Computed values

Crystal  Space group  Functional  Remark  Energy of mixing from ZrTaN and HfTaN in the P4/nmm structure [meV/atom]
Ta4ZrHf3N4  I4mm  optB86b-vdW  doubtful: it includes the strain energy of another functional's geometry  0.982